Relaxed structures from a DFT study of a regular Si-O bond near the interface of SiO2 on the polar faces of Al0.25Ga0.75N

They can include metastable forms and reference structures, such as a clean host or a free molecule. Learned potentials proposed many of the starting structures, and made any amorphous part.

A reaction's end (Al20Ga59H8N75O74Si33), relaxed in r2SCAN:
269
Lattice="11.4786 0 0 -0.4415 11.4701 0 0.8757 -0.6175 24.9292" pbc="T T T"
N 2.289 8.847 0.448
N 8.488 7.184 0.501
N 4.62 11.067 0.576
N 9.395 4.165 0.677
N 6.234 4.905 0.739
N 3.287 5.728 0.716
N 0.15 6.456 0.699
N 5.417 7.943 0.681
N 1.026 3.407 0.839
N 10.748 9.576 0.84
N 7.783 10.335 0.835
N 1.871 0.426 0.862
N 10.37 1.143 0.919
N 7.218 1.915 0.856
N 4.125 2.71 0.941
Ga 10.287 7.726 1.228
Ga 4.088 9.309 1.21
Ga 6.789 0.095 1.336
Ga 3.74 0.86 1.292
Ga 11.145 4.711 1.331
Ga 8.023 5.414 1.251
Ga 1.911 7.041 1.262
Ga 7.214 8.529 1.304
Al 1.043 10.08 1.28
Al 0.587 1.671 1.449
Ga 9.007 2.401 1.394
Ga 2.778 3.987 1.42
Al 5.013 6.186 1.369
Al 9.48 10.869 1.432
Ga 5.903 3.181 1.49
N 8.028 5.474 3.236
N 1.966 7.039 3.247
N 10.269 7.748 3.206
N 4.1 9.25 3.212
N 1.095 10.009 3.195
N 6.769 0.113 3.287
N 3.721 0.88 3.269
N 0.621 1.671 3.312
N 8.969 2.43 3.337
N 11.164 4.716 3.276
N 5 6.244 3.269
N 7.152 8.511 3.251
N 9.439 10.822 3.304
N 5.903 3.23 3.401
N 2.802 4.023 3.353
Ga 1.946 0.357 3.866
Ga 10.319 1.152 3.92
Ga 4.116 2.678 3.934
Ga 1.025 3.463 3.936
Ga 9.385 4.235 3.913
Al 6.311 5.001 3.91
Al 3.256 5.776 3.897
Ga 0.158 6.51 3.863
Ga 8.509 7.249 3.881
Al 5.417 8.015 3.856
Al 2.376 8.788 3.873
Ga 10.776 9.529 3.855
Ga 7.654 10.302 3.906
Ga 4.567 11.048 3.903
Ga 7.204 1.899 3.954
N 1.935 0.38 5.812
N 6.316 5.009 5.804
N 3.225 5.795 5.8
N 0.181 6.493 5.836
N 8.517 7.286 5.834
N 5.407 8.064 5.767
N 2.399 8.777 5.801
N 10.769 9.552 5.802
N 10.314 1.154 5.854
N 7.185 1.876 5.889
N 4.109 2.685 5.874
N 0.99 3.485 5.866
N 9.436 4.254 5.859
N 7.615 10.349 5.862
N 4.593 11.045 5.869
Ga 8.972 2.438 6.443
Ga 2.778 3.998 6.441
Al 11.178 4.741 6.434
Al 1.921 7.023 6.41
Ga 10.298 7.782 6.444
Al 4.137 9.296 6.441
Ga 1.051 10.072 6.441
Ga 9.424 10.822 6.432
Al 6.756 0.127 6.47
Ga 3.698 0.878 6.47
Ga 0.614 1.664 6.457
Ga 5.892 3.223 6.478
Ga 8.07 5.504 6.497
Ga 5.004 6.285 6.489
Ga 7.168 8.546 6.482
N 11.179 4.727 8.317
N 1.924 7.01 8.315
N 6.747 0.157 8.363
N 3.674 0.931 8.426
N 0.652 1.634 8.402
N 8.966 2.439 8.364
N 5.86 3.271 8.434
N 2.811 3.968 8.377
N 8.023 5.496 8.446
N 10.271 7.82 8.392
N 7.123 8.529 8.447
N 4.174 9.282 8.355
N 1.06 10.146 8.409
N 9.43 10.823 8.367
N 5.054 6.292 8.483
Ga 10.307 1.161 8.949
Al 4.113 2.722 8.935
Ga 0.113 6.517 8.933
Ga 2.378 8.812 8.899
Al 1.958 0.423 9.027
Ga 7.199 1.949 9.019
Ga 1.028 3.456 9.012
Ga 9.41 4.229 8.989
Ga 3.271 5.733 9.021
Ga 10.764 9.592 9.049
Ga 7.644 10.337 8.98
Ga 4.561 11.088 9.039
Al 6.313 4.996 9.117
Ga 8.505 7.289 9.081
Al 5.412 8.053 9.138
N 10.306 1.203 10.849
N 4.08 2.778 10.774
N 2.355 8.751 10.837
N 9.426 4.194 10.894
N 0.149 6.557 10.864
N 7.676 10.353 10.885
N 1.991 0.448 10.981
N 7.25 1.959 10.976
N 0.991 3.401 10.953
N 3.199 5.781 11.009
N 8.525 7.3 11.021
N 10.803 9.646 11.049
N 4.534 11.067 11.033
N 6.307 4.977 11.077
N 5.327 8.119 11.13
Al 1.874 7.016 11.171
Ga 3.81 1.051 11.52
Al 0.563 1.635 11.508
Al 9.018 2.463 11.501
Ga 11.183 4.742 11.519
Ga 1.155 10.107 11.502
Ga 9.405 10.923 11.5
Ga 6.799 0.155 11.578
Ga 5.815 3.126 11.565
Ga 2.745 3.953 11.642
Ga 8.144 5.469 11.645
Ga 7.198 8.605 11.637
Ga 10.312 7.807 11.701
Al 3.936 9.379 11.676
Ga 4.973 6.257 11.795
O 5.048 1.954 13.013
O 2.709 9.705 13.137
O 11.775 1.191 13.163
O 9.351 2.385 13.197
H 2.785 3.841 13.16
H 10.526 7.927 13.223
O 7.011 -0.058 13.34
O 11.316 5.214 13.269
O 8.626 5.315 13.378
O 7.524 8.949 13.392
O 9.555 -0.194 13.466
O 4.997 6.009 13.618
Si 10.314 1.284 13.846
Si 7.616 10.412 14.088
Si 10.009 5.282 14.195
Si 5.158 2.217 14.635
O 3.291 7.641 14.66
Si 3.03 9.224 14.705
O 6.362 3.326 14.796
H 9.231 8.644 14.785
O 4.429 9.964 14.94
H 10.047 9.956 14.866
Si 4.171 6.307 14.973
O 3.679 2.675 15.111
O 9.189 9.573 15.085
O 9.957 6.609 15.199
O 10.131 4.088 15.283
O 3.016 5.193 15.255
O 10.563 1.517 15.427
O 5.522 0.966 15.568
O 6.929 10.507 15.582
O 1.117 3.254 15.684
Si 2.668 3.718 15.819
O 1.904 9.484 15.85
Si 5.378 10.882 15.868
Si 11.031 2.982 16.017
O 7.732 5.439 15.955
Si 7.093 3.931 16.119
O 5.1 6.492 16.335
Si 8.909 6.488 16.425
O 10.961 9.473 16.745
O 8.116 2.879 16.796
O 8.535 8.015 16.852
O 5.891 4.147 17.189
Si 1.027 9.292 17.224
O 2.962 3.728 17.387
Si 9.466 9.244 17.413
O 4.906 10.524 17.367
O 10.609 3.004 17.59
Si 5.611 5.669 17.679
O 8.626 10.608 17.687
O 9.522 5.891 17.797
O 1.171 7.841 17.965
Si 9.069 2.848 18.126
O 1.465 10.466 18.271
O 6.954 6.126 18.53
Si 3.147 4.545 18.747
O 4.387 5.594 18.719
O 8.948 1.455 18.905
O 9.935 8.818 18.92
Si 4.952 10.949 18.925
Si 8.497 -0.081 19.007
O 1.843 5.454 19.027
Si 8.454 5.613 18.997
O 4.512 0.828 19.139
O 6.921 -0.146 19.207
O 8.555 3.998 19.169
Si 1.43 6.981 19.341
Si 1.702 -0.427 19.789
O 3.434 3.371 19.798
O 4.464 9.661 19.804
O 2.119 1.124 19.976
Si 3.604 1.798 20.084
O 2.643 7.728 20.101
Si 9.993 9.766 20.236
O 11.206 10.827 20.215
O 8.945 6.396 20.318
O 11.612 6.805 20.316
O 8.671 10.673 20.327
Si 3.294 9.057 20.753
O 2.162 10.21 20.835
Si 10.219 7.055 21.087
O 10.104 8.645 21.375
O 4.341 1.869 21.515
O 5.798 -0.27 22.076
O 3.669 8.665 22.289
Si 5.261 1.142 22.598
O 10.121 6.417 22.606
O 6.179 8.628 23.138
O 5.34 4.164 23.238
O 1.549 7.32 23.242
O 11.496 4.254 23.282
O 2.752 4.714 23.335
O 6.457 1.925 23.369
O 10.195 1.91 23.377
O 8.778 4.091 23.37
O 7.409 6.249 23.402
O 1.557 0.889 23.484
O 4.697 6.6 23.531
Ga 6.025 10.361 23.517
O 8.207 -0.562 23.56
O 8.751 8.328 23.57
Si 2.688 8.388 23.567
O 10.344 10.354 23.601
O 4.144 0.633 23.741
Ga 7.019 3.713 23.721
Ga 1.183 5.576 23.672
Si 8.963 6.743 23.693
O 1.986 9.868 23.675
Si 10.209 3.457 23.788
Si 4.204 5.075 23.843
Si 6.16 7.235 23.832
Ga 11.29 0.596 23.866
Si 2.717 -0.052 24.031
Si 8.873 9.86 23.99
H 1.931 2.781 24.743
H 11.569 9.054 24.748
H 8.055 1.27 24.759
H 5.091 2.143 24.857

A reaction's end (Al20Ga59H8N75O74Si33), relaxed in r2SCAN:
269
Lattice="11.4786 0 0 -0.4415 11.4701 0 0.8757 -0.6175 24.9292" pbc="T T T"
N 8.535 7.185 0.524
N 2.346 8.844 0.467
N 4.684 11.082 0.579
N 9.468 4.163 0.685
N 6.298 4.907 0.747
N 3.357 5.726 0.722
N 0.216 6.445 0.72
N 5.468 7.962 0.691
N 1.94 0.427 0.895
N 10.444 1.139 0.931
N 7.295 1.921 0.86
N 4.202 2.706 0.947
N 1.102 3.402 0.855
N 10.809 9.57 0.859
N 7.848 10.358 0.862
Ga 10.356 7.719 1.245
Ga 4.151 9.326 1.223
Ga 3.812 0.861 1.313
Ga 8.094 5.406 1.263
Ga 1.981 7.037 1.277
Ga 7.274 8.543 1.318
Al 1.109 10.077 1.297
Ga 6.848 0.107 1.351
Ga 9.085 2.4 1.41
Ga 2.858 3.982 1.428
Ga 11.22 4.702 1.352
Al 5.083 6.193 1.374
Al 0.66 1.67 1.474
Ga 5.979 3.181 1.496
Al 9.555 10.868 1.452
N 8.134 5.456 3.245
N 10.374 7.734 3.221
N 4.201 9.246 3.223
N 1.194 9.996 3.208
N 6.869 0.108 3.301
N 3.82 0.87 3.287
N 0.72 1.661 3.333
N 11.268 4.701 3.295
N 5.102 6.233 3.276
N 2.068 7.028 3.256
N 7.256 8.5 3.262
N 9.546 10.811 3.321
N 9.074 2.417 3.353
N 6.006 3.215 3.405
N 2.904 4.01 3.36
Ga 2.046 0.341 3.882
Ga 10.424 1.139 3.945
Ga 4.221 2.667 3.946
Ga 9.494 4.22 3.935
Al 6.419 4.984 3.91
Al 3.357 5.763 3.904
Ga 0.267 6.494 3.88
Ga 8.617 7.231 3.887
Al 5.521 8.005 3.861
Al 2.481 8.776 3.883
Ga 10.883 9.515 3.875
Ga 7.762 10.295 3.909
Ga 4.672 11.04 3.92
Ga 7.311 1.89 3.968
Ga 1.132 3.449 3.958
N 2.064 0.352 5.826
N 6.456 4.972 5.8
N 3.348 5.773 5.803
N 8.662 7.25 5.837
N 5.545 8.039 5.77
N 2.535 8.756 5.804
N 10.909 9.527 5.822
N 10.45 1.129 5.879
N 7.325 1.855 5.902
N 4.243 2.665 5.885
N 1.123 3.459 5.889
N 9.576 4.226 5.882
N 0.325 6.467 5.851
N 7.759 10.329 5.86
N 4.732 11.028 5.884
Al 2.063 7.011 6.434
Al 4.272 9.272 6.441
Al 6.908 0.102 6.474
Ga 3.826 0.856 6.477
Ga 0.754 1.636 6.484
Ga 9.112 2.411 6.471
Ga 6.03 3.192 6.491
Ga 2.913 3.976 6.457
Al 11.32 4.721 6.462
Ga 8.205 5.469 6.505
Ga 5.137 6.242 6.462
Ga 10.446 7.751 6.456
Ga 7.323 8.523 6.457
Ga 1.198 10.042 6.47
Ga 9.566 10.795 6.453
N 11.346 4.708 8.348
N 2.096 7.008 8.342
N 4.353 9.246 8.348
N 6.949 0.119 8.367
N 3.826 0.899 8.426
N 0.821 1.595 8.429
N 9.135 2.398 8.396
N 2.97 3.941 8.39
N 5.213 6.218 8.429
N 10.454 7.773 8.4
N 7.331 8.493 8.411
N 1.242 10.1 8.433
N 9.602 10.784 8.39
N 6.025 3.218 8.451
N 8.179 5.442 8.459
Al 4.267 2.685 8.943
Ga 10.484 1.119 8.979
Ga 7.37 1.906 9.045
Ga 1.193 3.424 9.03
Ga 9.583 4.187 9.011
Ga 3.428 5.715 9.025
Ga 0.306 6.495 8.983
Al 5.618 7.969 9.014
Ga 2.572 8.799 8.986
Ga 7.827 10.289 9
Ga 4.744 11.075 8.992
Al 2.124 0.369 9.074
Al 6.461 4.948 9.123
Ga 8.696 7.232 9.05
Ga 10.948 9.545 9.069
N 4.247 2.726 10.781
N 10.503 1.145 10.883
N 9.614 4.134 10.92
N 0.374 6.547 10.925
N 5.636 7.956 10.907
N 4.774 11.07 10.944
N 2.164 0.385 11.021
N 7.436 1.902 11.027
N 1.17 3.378 10.97
N 3.377 5.76 10.998
N 8.744 7.209 10.996
N 2.657 8.765 10.958
N 11.001 9.573 11.025
N 7.881 10.267 10.951
N 6.454 4.914 11.102
Al 2.102 7.037 11.269
Ga 3.976 0.98 11.515
Al 0.77 1.608 11.533
Al 9.215 2.401 11.538
Ga 7.408 8.464 11.485
Al 4.407 9.283 11.491
Ga 9.65 10.844 11.516
Ga 6.995 0.103 11.594
Ga 5.969 3.062 11.578
Ga 2.93 3.931 11.634
Ga 11.371 4.721 11.552
Ga 8.303 5.392 11.622
Ga 10.513 7.775 11.729
Ga 1.314 10.039 11.694
Ga 5.126 6.226 11.796
O 5.122 1.848 13.038
O 4.921 9.369 13.125
O 0.531 1.293 13.218
O 9.475 2.235 13.238
H 2.998 3.887 13.151
O 11.382 5.164 13.309
H 10.421 7.909 13.254
O 7.298 -0.278 13.396
O 8.679 5.258 13.376
O 1.534 9.478 13.417
O 9.923 -0.3 13.497
O 7.32 8.597 13.525
H 8.921 -0.284 13.622
O 4.926 6.213 13.638
Si 10.56 1.251 13.896
Si 6.2 9.816 13.941
H 8.097 8.403 14.072
Si 10.058 5.242 14.209
Si 5.109 2.24 14.64
O 6.286 3.378 14.749
O 3.214 7.859 14.746
Si 2.407 9.272 14.745
O 3.368 10.58 14.928
Si 4.056 6.489 14.982
O 3.643 2.755 15.088
O 2.954 5.297 15.232
O 9.986 6.573 15.185
O 10.11 4.047 15.293
O 10.705 1.496 15.483
O 5.876 9.95 15.504
O 5.478 0.989 15.601
O 1.103 3.353 15.76
Si 2.655 3.815 15.822
O 7.648 5.543 15.864
Si 4.61 10.926 15.894
Si 11.034 2.992 16.066
Si 7.008 4.04 16.052
O 1.53 9.249 16.082
Si 8.825 6.607 16.295
O 4.949 6.601 16.387
O 8.398 8.196 16.441
O 8.037 2.974 16.693
O 10.605 9.681 16.759
O 5.816 4.25 17.131
Si 9.134 9.351 17.342
O 2.984 3.791 17.389
Si 0.611 9.356 17.362
O 4.219 10.615 17.405
O 8.191 10.658 17.52
O 10.509 3.003 17.613
Si 5.461 5.732 17.692
O 9.336 6.161 17.762
Si 8.934 2.9 18.05
O 0.673 7.937 18.159
O 1.118 10.548 18.366
O 6.803 6.233 18.513
O 8.675 1.504 18.803
Si 2.991 4.588 18.775
O 4.29 5.568 18.794
Si 4.996 -0.401 18.915
Si 8.138 -0.01 18.869
O 1.681 5.53 18.922
Si 8.305 5.716 18.94
O 9.476 8.865 18.852
O 6.553 -0.043 18.984
O 8.444 4.099 19.039
O 4.187 0.974 19.174
Si 1.208 7.01 19.374
Si 1.375 -0.428 19.913
O 3.062 3.417 19.881
O 4.16 9.815 19.864
O 2.49 7.727 20.052
O 1.865 1.092 20.22
Si 3.316 1.86 20.216
Si 9.609 9.8 20.182
O 8.287 10.722 20.194
O 10.843 10.845 20.243
O 8.794 6.375 20.326
O 11.469 6.79 20.425
Si 3.042 9.069 20.764
O 1.79 10.092 20.906
Si 10.039 7.068 21.099
O 9.786 8.661 21.298
O 4.212 1.914 21.566
O 5.821 -0.201 22.042
O 3.582 8.665 22.244
Si 5.232 1.186 22.58
O 10.051 6.446 22.612
O 6.144 8.667 23.142
O 5.399 4.238 23.208
O 6.434 1.97 23.345
O 11.514 4.29 23.267
O 1.546 7.324 23.294
O 10.261 1.913 23.385
O 8.816 4.082 23.389
O 2.796 4.716 23.35
O 7.404 6.264 23.425
O 1.61 0.883 23.508
Ga 6.054 10.416 23.486
O 8.249 -0.551 23.558
O 4.692 6.646 23.556
O 8.722 8.34 23.64
Si 2.706 8.377 23.595
O 10.382 10.344 23.606
Ga 7.05 3.735 23.724
Ga 1.225 5.571 23.693
Si 8.95 6.755 23.741
O 2.016 9.862 23.739
O 4.188 0.612 23.758
Si 10.256 3.461 23.795
Si 4.247 5.099 23.849
Si 6.166 7.274 23.844
Ga 11.342 0.586 23.881
Si 8.909 9.876 24.02
Si 2.762 -0.058 24.07
H 8.147 1.273 24.764
H 2.004 2.771 24.759
H 11.633 9.043 24.768
H 5.182 2.125 24.863

A reaction's end (Al20Ga59H8N75O74Si33), relaxed in r2SCAN:
269
Lattice="11.4786 0 0 -0.4415 11.4701 0 0.8757 -0.6175 24.9292" pbc="T T T"
N 2.265 8.84 0.431
N 8.466 7.182 0.481
N 4.588 11.057 0.574
N 9.368 4.157 0.669
N 6.211 4.894 0.735
N 3.263 5.717 0.706
N 0.127 6.446 0.685
N 5.394 7.927 0.67
N 1 3.393 0.836
N 10.722 9.563 0.826
N 7.748 10.317 0.816
N 1.835 0.408 0.856
N 10.338 1.136 0.916
N 7.188 1.901 0.854
N 4.096 2.701 0.954
Ga 7.999 5.409 1.24
Ga 1.887 7.031 1.25
Ga 10.261 7.712 1.219
Ga 4.061 9.293 1.202
Ga 6.758 0.081 1.333
Ga 3.705 0.848 1.291
Ga 11.12 4.699 1.323
Ga 7.185 8.512 1.294
Al 1.015 10.062 1.274
Al 0.557 1.656 1.447
Ga 8.975 2.393 1.389
Ga 2.748 3.979 1.42
Al 4.986 6.172 1.365
Al 9.449 10.854 1.412
Ga 5.876 3.169 1.489
N 7.992 5.45 3.227
N 1.933 7.015 3.238
N 10.235 7.722 3.197
N 7.116 8.485 3.24
N 4.064 9.226 3.204
N 1.06 9.984 3.188
N 6.73 0.09 3.283
N 3.683 0.856 3.269
N 0.587 1.649 3.309
N 8.931 2.409 3.331
N 11.13 4.693 3.269
N 4.965 6.22 3.265
N 9.402 10.797 3.286
N 5.867 3.208 3.4
N 2.766 4.002 3.353
Ga 10.738 9.504 3.844
Ga 1.908 0.33 3.864
Ga 10.281 1.128 3.906
Ga 4.079 2.654 3.932
Ga 0.99 3.44 3.936
Ga 9.351 4.213 3.906
Al 6.276 4.978 3.908
Al 3.22 5.753 3.9
Ga 0.127 6.484 3.859
Ga 8.472 7.223 3.871
Al 5.38 7.99 3.853
Al 2.34 8.761 3.867
Ga 7.617 10.276 3.891
Ga 4.528 11.021 3.902
Ga 7.167 1.876 3.95
N 1.887 0.341 5.811
N 10.268 1.121 5.839
N 6.273 4.974 5.803
N 3.184 5.763 5.805
N 0.146 6.455 5.835
N 8.47 7.245 5.821
N 5.36 8.029 5.765
N 2.355 8.74 5.792
N 10.723 9.516 5.79
N 7.568 10.313 5.844
N 7.141 1.844 5.886
N 4.065 2.65 5.874
N 0.95 3.45 5.867
N 9.396 4.22 5.853
N 4.543 11.008 5.872
Ga 8.931 2.404 6.437
Ga 2.737 3.965 6.447
Al 11.135 4.703 6.436
Al 1.883 6.993 6.421
Ga 10.25 7.739 6.424
Al 4.084 9.254 6.444
Ga 1.007 10.027 6.436
Ga 9.374 10.79 6.412
Al 6.712 0.091 6.458
Ga 3.646 0.844 6.47
Ga 0.564 1.627 6.45
Ga 5.846 3.188 6.48
Ga 8.029 5.462 6.496
Ga 4.963 6.248 6.496
Ga 7.125 8.51 6.468
N 6.699 0.112 8.349
N 11.132 4.677 8.32
N 1.885 6.981 8.331
N 9.366 10.786 8.341
N 3.606 0.885 8.434
N 0.59 1.587 8.395
N 8.921 2.395 8.357
N 5.808 3.225 8.437
N 2.768 3.927 8.387
N 7.977 5.435 8.447
N 10.21 7.756 8.364
N 7.077 8.483 8.428
N 4.111 9.226 8.364
N 0.999 10.084 8.4
N 5.01 6.243 8.493
Ga 10.248 1.111 8.948
Al 4.064 2.678 8.945
Ga 0.069 6.474 8.918
Al 1.875 0.357 9.013
Ga 7.154 1.906 9.009
Ga 0.985 3.405 9.01
Ga 9.365 4.172 9.007
Ga 3.223 5.695 9.039
Ga 2.317 8.779 8.967
Ga 10.685 9.533 9.002
Ga 7.592 10.287 8.968
Ga 4.511 11.036 9.003
Al 6.27 4.946 9.132
Ga 8.447 7.231 9.063
Al 5.374 8.007 9.135
N 4.033 2.703 10.798
N 11.578 6.509 10.84
N 10.243 1.133 10.857
N 0.955 3.339 10.949
N 9.389 4.111 10.923
N 2.28 8.734 10.94
N 7.608 10.3 10.881
N 1.875 0.363 10.964
N 7.208 1.909 10.951
N 3.152 5.735 11.034
N 8.456 7.221 11.003
N 10.673 9.555 10.952
N 4.477 11.016 10.984
N 6.27 4.922 11.099
N 5.314 8.07 11.107
Al 1.818 6.973 11.211
Ga 3.687 0.942 11.37
Ga 6.72 0.122 11.518
Al 0.492 1.587 11.514
Al 8.96 2.376 11.541
Ga 11.156 4.689 11.5
Ga 9.345 10.844 11.477
Ga 5.782 3.073 11.601
Ga 10.23 7.736 11.633
Ga 0.967 10.04 11.553
Ga 2.702 3.891 11.668
Ga 8.116 5.401 11.678
Ga 7.173 8.545 11.655
Al 3.948 9.319 11.701
Ga 4.941 6.226 11.793
O 5.208 2.065 13.089
O 11.691 1.18 13.169
O 9.206 2.169 13.248
H 2.763 3.757 13.185
O 11.413 5.197 13.225
H 10.389 7.853 13.173
O 6.888 -0.17 13.276
O 3.201 9.568 13.287
O 8.728 5.302 13.383
O 7.62 8.903 13.408
O 0.416 9.819 13.432
H 11.234 9.095 13.546
O 5.008 6.149 13.624
O 9.11 11.087 13.62
Si 10.265 1.165 13.92
Si 7.56 10.401 13.986
Si 10.125 5.263 14.184
H 0.915 9.926 14.27
Si 5.33 2.263 14.697
O 6.458 3.443 14.901
Si 3.278 9.188 14.862
Si 4.262 6.282 15.047
O 3.333 7.605 15.038
O 3.831 2.592 15.228
O 10.261 4.014 15.203
O 3.157 5.105 15.239
O 10.161 6.573 15.184
O 4.604 9.899 15.36
O 10.611 1.469 15.474
O 5.784 0.988 15.57
O 7.157 10.516 15.551
O 1.252 3.168 15.679
O 1.92 9.601 15.747
Si 2.793 3.656 15.853
Si 11.152 2.938 15.989
O 7.898 5.53 15.996
Si 5.642 10.94 16.002
Si 7.255 4.02 16.19
O 5.257 6.425 16.356
Si 9.059 6.659 16.351
O 8.725 8.254 16.596
O 10.972 9.704 16.688
O 8.287 2.935 16.806
Si 1.045 9.432 17.153
O 6.117 4.183 17.34
O 3.059 3.759 17.427
Si 9.53 9.401 17.433
O 10.773 3.06 17.571
O 5.382 10.73 17.56
Si 5.749 5.704 17.748
O 9.624 6.189 17.796
O 8.618 10.707 17.789
O 1.152 7.977 17.906
Si 9.242 2.941 18.13
O 1.567 10.575 18.197
O 7.066 6.265 18.566
Si 3.23 4.633 18.754
O 4.499 5.646 18.757
O 1.941 5.592 18.933
O 9.998 8.903 18.908
O 9.122 1.579 18.972
Si 8.586 5.771 18.974
Si 5.601 -0.36 19.102
Si 8.616 0.063 19.147
O 8.756 4.158 19.103
O 4.619 0.935 19.205
Si 1.488 7.104 19.268
O 7.07 0.099 19.552
Si 1.82 -0.327 19.722
O 2.181 1.237 19.898
O 3.484 3.488 19.853
O 4.618 9.757 19.852
O 2.707 7.885 19.986
Si 3.658 1.906 20.103
Si 10.125 9.827 20.246
O 11.341 10.872 20.161
O 9.046 6.502 20.335
O 11.711 6.867 20.294
O 8.841 10.769 20.413
Si 3.386 9.156 20.727
O 2.301 10.354 20.784
Si 10.335 7.115 21.104
O 10.264 8.709 21.381
O 4.321 1.932 21.569
O 5.741 -0.252 22.106
O 3.668 8.679 22.262
Si 5.23 1.168 22.633
O 10.18 6.455 22.615
O 6.165 8.63 23.141
O 5.334 4.173 23.228
O 1.555 7.309 23.21
O 11.485 4.241 23.277
O 2.737 4.708 23.323
O 6.441 1.929 23.401
O 10.16 1.911 23.367
O 8.767 4.11 23.359
O 7.408 6.258 23.38
O 8.177 -0.563 23.548
O 1.525 0.885 23.479
O 4.681 6.599 23.517
O 8.75 8.332 23.516
Si 2.682 8.389 23.537
Ga 5.994 10.361 23.524
O 1.975 9.868 23.641
O 10.316 10.361 23.609
Ga 7.008 3.72 23.722
Ga 1.168 5.571 23.66
Si 8.967 6.749 23.665
O 4.106 0.658 23.766
Si 10.189 3.456 23.781
Si 4.188 5.072 23.831
Si 6.148 7.228 23.82
Ga 11.258 0.602 23.865
Si 2.685 -0.055 24.026
Si 8.842 9.858 23.972
H 1.906 2.766 24.739
H 11.545 9.037 24.734
H 8.02 1.259 24.758
H 5.063 2.138 24.871
